Simulation summary

At the hybrid DFT (HSE06) level, an O vacancy (charge +1; the missing O was bonded to 1 Ga and 3 Zn; nearest metals Zn at 2.0 Å, Zn at 2.1 Å, Zn at 2.3 Å, Zn at 3.0 Å and Ga at 3.0 Å) in a-Ga-Zn-O (cation ratio Ga:Zn = 1:2) (remark: not checked against measurements; a learned potential made the glass) shows a relative energy referenced to the average of the two adjacent charge states (if positive, not stable at any Fermi level) of 0.81 eV.
According to hybrid DFT (HSE06), an O vacancy (charge +1; the missing O was bonded to 2 In and 2 Zn; nearest metals In at 1.7 Å, Zn at 2.2 Å, Zn at 2.5 Å, In at 2.6 Å and Zn at 2.9 Å) in a-In-Zn-O (cation ratio In:Zn = 1:2) (remark: not checked against measurements; a learned potential made the glass; it may ionize in a larger cell) has a relative energy referenced to the average of the two adjacent charge states (if positive, not stable at any Fermi level) of 0.66 eV.
According to hybrid DFT (HSE06), an O vacancy (charge +1; the missing O was bonded to 2 Ga and 1 Zn; nearest metals Ga at 1.9 Å, Zn at 2.3 Å, Ga at 2.4 Å, Ga at 2.9 Å and Ga at 3.3 Å) in a-Ga-Zn-O (cation ratio Ga:Zn = 2:1) (remark: not checked against measurements; a learned potential made the glass) has a relative energy referenced to the average of the two adjacent charge states (if positive, not stable at any Fermi level) of 0.84 eV.
According to hybrid DFT (HSE06), an O vacancy holding one H (charge 0; as H on metal; the missing O was bonded to 2 In and 2 Ga; nearest metals In at 1.7 Å, Zn at 1.8 Å, Ga at 2.2 Å, Ga at 3.2 Å and Ga at 3.6 Å) in amorphous In-Ga-Zn oxide (In:Ga:Zn = 2:3:1) (remark: not checked against measurements; a learned potential made the glass; it may ionize in a larger cell) has a relative energy referenced to the average of the two adjacent charge states (if positive, not stable at any Fermi level) of 1.11 eV.
At the hybrid DFT (HSE06) level, an O vacancy (charge +1; the missing O was bonded to 1 In and 2 Ga; nearest metals Ga at 1.7 Å, In at 1.8 Å, Ga at 2.5 Å, Zn at 3.4 Å and In at 3.4 Å) in underdense amorphous InGaZnO4 of density 5.53 g/cm³ (remark: not checked against measurements; a learned potential made the glass) shows a relative energy referenced to the average of the two adjacent charge states (if positive, not stable at any Fermi level) of 0.18 eV.
At the hybrid DFT (HSE06) level, an O vacancy (charge +1; the missing O was bonded to 1 In and 2 Ga; nearest metals Ga at 1.5 Å, Ga at 2.1 Å, In at 2.2 Å, Ga at 3.4 Å and Ga at 3.4 Å) in a-In-Ga-O (cation ratio In:Ga = 1:2) (remark: not checked against measurements; a learned potential made the glass) shows a relative energy referenced to the average of the two adjacent charge states (if positive, not stable at any Fermi level) of 1.69 eV.
At the hybrid DFT (HSE06) level, an O vacancy holding one H (charge 0; as H on metal; the missing O was bonded to 1 Ga and 3 Zn; nearest metals Ga at 1.7 Å, Zn at 2.0 Å, Zn at 2.0 Å, Zn at 2.2 Å and Zn at 3.1 Å) in a-Ga-Zn-O (cation ratio Ga:Zn = 1:5) (remark: not checked against measurements; a learned potential made the glass) shows a relative energy referenced to the average of the two adjacent charge states (if positive, not stable at any Fermi level) of 0.79 eV.
At the hybrid DFT (HSE06) level, an O vacancy holding one H (charge 0; as H on metal; the missing O was bonded to 1 In and 2 Ga; nearest metals Ga at 1.6 Å, Ga at 1.9 Å, In at 2.5 Å, Zn at 3.3 Å and In at 3.5 Å) in a-InGaZnO (In:Ga:Zn = 1:3:2) (remark: not checked against measurements; a learned potential made the glass; it may ionize in a larger cell) shows a relative energy referenced to the average of the two adjacent charge states (if positive, not stable at any Fermi level) of 0.87 eV.
According to hybrid DFT (HSE06), an O vacancy (charge +1; the missing O was bonded to 1 Ga and 2 Zn; nearest metals Ga at 1.8 Å, Zn at 2.0 Å, Zn at 2.3 Å, Ga at 3.2 Å and Ga at 3.5 Å) in amorphous In-Ga-Zn oxide (In:Ga:Zn = 1:4:1) (remark: not checked against measurements; a learned potential made the glass) has a relative energy referenced to the average of the two adjacent charge states (if positive, not stable at any Fermi level) of 0.73 eV.
According to hybrid DFT (HSE06), an O vacancy (charge +1; the missing O was bonded to 4 Ga; nearest metals Ga at 1.9 Å, Ga at 2.2 Å, Ga at 2.3 Å, Ga at 2.4 Å and Ga at 3.5 Å) in a-In-Ga-O (cation ratio In:Ga = 1:5) (remark: not checked against measurements; a learned potential made the glass; it may ionize in a larger cell) has a relative energy referenced to the average of the two adjacent charge states (if positive, not stable at any Fermi level) of 0.46 eV.
According to hybrid DFT (HSE06), an O vacancy (charge +1; the missing O was bonded to 1 In, 2 Ga and 1 Zn; nearest metals Ga at 1.7 Å, Zn at 1.9 Å, In at 2.5 Å, Ga at 2.7 Å and Ga at 3.0 Å) in amorphous In-Ga-Zn oxide (In:Ga:Zn = 1:3:6) (remark: not checked against measurements; a learned potential made the glass; it may ionize in a larger cell) has a relative energy referenced to the average of the two adjacent charge states (if positive, not stable at any Fermi level) of 0.95 eV.
At the hybrid DFT (HSE06) level, an O vacancy (charge +1; the missing O was bonded to 4 In; nearest metals In at 1.9 Å, In at 2.2 Å, In at 2.2 Å, In at 2.7 Å and In at 4.0 Å) in amorphous In2O3 (a-In2O3) (remark: not checked against measurements; a learned potential made the glass; it may ionize in a larger cell) shows a relative energy referenced to the average of the two adjacent charge states (if positive, not stable at any Fermi level) of 0.36 eV.
According to hybrid DFT (HSE06), an O vacancy (charge +1; the missing O was bonded to 1 In and 3 Zn; nearest metals In at 1.6 Å, Zn at 2.0 Å, Zn at 2.2 Å, Zn at 2.6 Å and Zn at 3.0 Å) in a-InGaZnO (In:Ga:Zn = 5:1:6) (remark: not checked against measurements; a learned potential made the glass) has a relative energy referenced to the average of the two adjacent charge states (if positive, not stable at any Fermi level) of 0.56 eV.
According to hybrid DFT (HSE06), an O vacancy holding two H (charge +1; as one H on metal and a hydroxyl; the missing O was bonded to 3 Ga; nearest metals Ga at 2.0 Å, Ga at 2.2 Å, Ga at 2.6 Å, Ga at 2.7 Å and Ga at 2.9 Å) in amorphous Ga2O3 (a-Ga2O3) (remark: not checked against measurements; a learned potential made the glass) has a relative energy referenced to the average of the two adjacent charge states (if positive, not stable at any Fermi level) of 0.81 eV.
At the hybrid DFT (HSE06) level, an O vacancy (charge +1; the missing O was bonded to 1 In and 3 Zn; nearest metals Zn at 1.9 Å, In at 1.9 Å, Zn at 2.3 Å, Zn at 2.5 Å and Zn at 3.5 Å) in a-InGaZnO (In:Ga:Zn = 1:1:2) (remark: not checked against measurements; a learned potential made the glass) shows a relative energy referenced to the average of the two adjacent charge states (if positive, not stable at any Fermi level) of 0.46 eV.
At the hybrid DFT (HSE06) level, an O vacancy holding two H (charge +1; as H2; the missing O was bonded to 1 In and 2 Ga; nearest metals Ga at 1.8 Å, In at 2.1 Å, Ga at 3.0 Å, Ga at 3.0 Å and Ga at 3.2 Å) in amorphous In-Ga oxide (In:Ga = 1:1) (remark: not checked against measurements; a learned potential made the glass; it may ionize in a larger cell) shows a relative energy referenced to the average of the two adjacent charge states (if positive, not stable at any Fermi level) of 1.44 eV.
At the hybrid DFT (HSE06) level, an O vacancy (charge +1; the missing O was bonded to 2 Ga and 2 Zn; nearest metals Ga at 1.8 Å, Ga at 1.8 Å, Zn at 2.3 Å, Zn at 2.4 Å and Zn at 3.5 Å) in a-Ga-Zn-O (cation ratio Ga:Zn = 1:1) (remark: not checked against measurements; a learned potential made the glass) shows a relative energy referenced to the average of the two adjacent charge states (if positive, not stable at any Fermi level) of 0.67 eV.
According to hybrid DFT (HSE06), an O vacancy (charge +1; the missing O was bonded to 2 In and 2 Zn; nearest metals In at 1.7 Å, Zn at 2.0 Å, Zn at 2.3 Å, Ga at 3.0 Å and In at 3.1 Å) in a-InGaZnO (In:Ga:Zn = 1:1:4) (remark: not checked against measurements; a learned potential made the glass) has a relative energy referenced to the average of the two adjacent charge states (if positive, not stable at any Fermi level) of 0.45 eV.
At the hybrid DFT (HSE06) level, an O vacancy holding two H (charge +1; as two H on metals; the missing O was bonded to 3 In and 1 Zn; nearest metals In at 2.0 Å, Zn at 2.1 Å, In at 2.3 Å, In at 2.5 Å and Zn at 3.6 Å) in amorphous In-Ga-Zn oxide (In:Ga:Zn = 2:1:2) (remark: not checked against measurements; a learned potential made the glass; the structure isn't a minimum in HSE06) shows a relative energy referenced to the average of the two adjacent charge states (if positive, not stable at any Fermi level) of 2.56 eV.
At the hybrid DFT (HSE06) level, an O vacancy holding two H (charge +1; as H2; the missing O was bonded to 2 In, 1 Ga and 1 Zn; nearest metals Zn at 2.3 Å, In at 2.3 Å, In at 2.5 Å, Ga at 2.5 Å and In at 3.3 Å) in a-InGaZnO (In:Ga:Zn = 1:2:1) (remark: not checked against measurements; a learned potential made the glass) shows a relative energy referenced to the average of the two adjacent charge states (if positive, not stable at any Fermi level) of 1.67 eV.